{"formula": "hydrogen interstitial (H_i) in a-In-Ga-Zn-O with In:Ga:Zn = 2:1:1", "case": "mean of the samples", "xc": "HSE06 (relaxed in HSE06) + transition-state theory with r2SCAN prefactors", "remark": "a learned potential made the glass; the activation energy is too high, to judge by measurements", "common logarithm of the defect's diffusion coefficient in cm² s⁻¹, charge state +1, 100 °C": -18.7, "common logarithm of the defect's diffusion coefficient in cm² s⁻¹, charge state +1, 200 °C": -15.0, "common logarithm of the defect's diffusion coefficient in cm² s⁻¹, charge state +1, 300 °C": -12.6, "common logarithm of the defect's diffusion coefficient in cm² s⁻¹, charge state +1, 400 °C": -11.0}
{"formula": "an isolated pair of neutral Na and W atoms", "case": "lowest electronic state found, relative to the separate atoms", "xc": "scalar-relativistic LDA", "remark": "not checked against measurements; lacks spin-orbit coupling, which matters here", "pair interaction energy at an interatomic distance of 2.6 Å [eV]": -1.414}
{"formula": "diamond cubic silicon", "sg": "Fd-3m, cubic", "case": "nitrogen interstitial neighboring a substitutional germanium dopant, charge 0, spin 1/2, about Cs symmetry, nucleus: Si with 1 N at 1.73 Å and 3 Si at 2.29 to 2.66 Å, with the most spin", "xc": "r2SCAN on HSE06 geometries", "N↑ − N↓ in the atom's Voronoi cell [electrons]": 0.416}
{"formula": "scandium trialuminide (Al3Sc)", "sg": "Pm-3m, cubic", "case": "V_Sc–Cl complex, Cl coordinated by 12 Al", "xc": "r2SCAN", "lowest of the three local vibrational mode energies of Cl (host atoms fixed) [meV]": 18, "ħω_2 of Cl in the frozen host (ω_1 ≤ ω_2 ≤ ω_3) [meV]": 18, "energy of the highest of the three local vibrational modes of Cl in a frozen host lattice [meV]": 18}
{"formula": "Si(OSiH3)2(OH)-NHSiH3 + F⁻ reaction in water (Si–N cleavage, silicon oxynitride cluster model)", "case": "extra explicit waters: 3, etchant: 1 M, mechanism: associative", "xc": "ωB97M-V/SMD//B3LYP-D4", "remark": "this method missed its lab check", "Gibbs free energy of the third intermediate (adduct) relative to the separated reactants at 25 °C [kJ/mol]": 40.6, "product-complex free energy at 25 °C, referenced to the free reactants [kJ/mol]": 7.6}
{"formula": "dissociative electron ionisation of an isolated CrI2 molecule giving neutral CrI, I⁺ and 2 outgoing electrons", "xc": "ωB97M-V//ωB97X-D3(BJ)", "remark": "not checked against measurements; includes a large, rough spin-orbit shift", "0 K thermochemical threshold energy [eV]": 12.65}
{"formula": "aqueous-phase Si–N bond cleavage by H2O, aided by ethylenediamine, in the SiN_x model cluster Si(NHSiH3)2F-NHSiH3", "case": "extra explicit waters: 3, etchant: 1 M, mechanism: associative", "xc": "LC-ωPBE-D3(BJ)/SMD//B3LYP-D4", "remark": "this method missed its lab check; in ωB97M-V/SMD it lies below a neighboring minimum, so is no barrier from that side", "G(TS2) − G(separated reactants) for H transfer at 25 °C [kJ/mol]": 25.6}
{"formula": "Al(CH3CH(CH2)CH3)2(CH2CHCH2) adsorbed on Al/Rh-terminated RhAl(110)", "xc": "RPBE//rev-vdW-DF2", "remark": "the same calculation in rev-vdW-DF2 missed its lab check on binding energies; a bond is so stretched that an adsorbate may be little more than its pieces", "harmonic ΔG_ads at 200 °C, 10 Pa [eV]": 0.66, "harmonic ΔG_ads at 300 °C, 10 Pa [eV]": 0.97, "harmonic ΔG_ads at 400 °C, 10 Pa [eV]": 1.27}
{"formula": "adsorbed NH3 on Al/Co-terminated CoAl(110)", "xc": "optB88-vdW//rev-vdW-DF2", "remark": "the same calculation in rev-vdW-DF2 missed its lab check on binding energies", "harmonic ΔG_ads at 200 °C, 10 Pa [eV]": 0.24, "harmonic ΔG_ads at 300 °C, 10 Pa [eV]": 0.46, "harmonic ΔG_ads at 400 °C, 10 Pa [eV]": 0.68}
{"formula": "o-hafnia", "sg": "Pca2_1, orthorhombic", "case": "hydrogen interstitial, charge 0, spin 1/2, about C1 symmetry, nucleus: O with 1 H at 1.05 Å and 3 Hf at 2.12 to 2.32 Å, 1.05 Å from the atom with the most spin", "xc": "HSE06", "remark": "this charge is never the stable one; the electron may be partly the host's own", "principal component of A(¹⁷O) with the smallest absolute value [MHz]": -96.3, "principal component of A(¹⁷O) with the second-largest magnitude [MHz]": -96.8, "largest-magnitude principal value of the ¹⁷O hyperfine tensor [MHz]": -148, "core-polarisation term of the isotropic ¹⁷O HFCC [MHz]": 12.8}
{"formula": "gaseous Ru(NMe2)2", "case": "name: bis(dimethylamido)ruthenium", "xc": "B2GP-PLYP-D3(BJ)//ωB97X-D3(BJ)", "remark": "the singlet is spin-contaminated, so the true gap is probably about twice this", "relative electronic energy of the singlet (triplet = 0) [eV]": 0.25}
{"formula": "β-silicon nitride", "case": "indium substituting for silicon, defects of charge -1, no scattering by free electrons or holes, mean over crystal directions", "xc": "r2SCAN + T-matrix and Boltzmann transport", "remark": "this method missed its lab check on dopants that give free carriers; the defect's scattering is probably a little low; may not be converged in the phonon mesh; this method makes the pure crystal's conductivity far too high; a defect's relative effect may be much too large", "defect concentration at which κ_latt(300 K) is 10% below its defect-free value [cm⁻³]": 1.8e+18, "defect concentration at which κ_latt(300 K) is 50% below its defect-free value [cm⁻³]": 3.1e+19}
{"formula": "dimolybdenum nitride (Mo2N)", "sg": "I4_1/amd, tetragonal", "case": "aluminum substituting for nitrogen, chemical potentials bounded by the elemental phases or spontaneous vacancy formation, competing compounds not considered", "xc": "optB86b-vdW on r2SCAN geometries", "remark": "not checked against measurements; the host's order may not be its lowest; the perfect host can distort, which makes this less sure", "solution energy of Al under Mo-rich conditions, relative to bulk Al [eV]": 5.18, "solution energy of Al under N-rich conditions, relative to bulk Al [eV]": 5.68}
{"formula": "anatase TiO2", "sg": "I41/amd", "case": "interstitial H next to interstitial H, charge +2, C2h symmetry, local vibrational mode: the highest of 4, shared by the defect's H and H", "xc": "r2SCAN", "change in harmonic vibrational wavenumber upon substituting deuterium for both hydrogen atoms in the defect [cm⁻¹]": -974.8, "harmonic H/D frequency ratio with both H atoms of the defect replaced by D": 1.375, "Δω_harm (¹⁶O → ¹⁸O at an O site 0.98 Å from the defect H) [cm⁻¹]": -11.9}
{"formula": "C in place of one Si atom 4.2 Å below the Si-terminated MnP-type RhSi(011) surface", "case": "axes b < a < c", "xc": "rev-vdW-DF2", "remark": "this method missed its lab check on pure metals", "substitutional defect formation energy (μ_C from gaseous CH4 minus 2 H2, μ_Si from bulk solid Si) [eV]": 4.89}
{"formula": "(100)-oriented Si0.5Ge0.5 (2×1 surface reconstruction, termination of 1 Cl/dimer atom)", "case": "one impact of a neutral 25 eV Ar atom, incident along the normal, aimed at a point 0.1 Å from the highest atom, which is Cl, on a line that passes 0.10 Å from Cl 2.0 Å above the top and 0.75 Å from Ge at the top, slab at 0 K", "xc": "r2SCAN+rVV10 on r2SCAN geometries", "remark": "not checked against measurements; one trajectory, not a mean", "net energy change of the relaxed slab plus any departed species at rest, relative to the pristine slab and the free projectile [eV]": 6.20}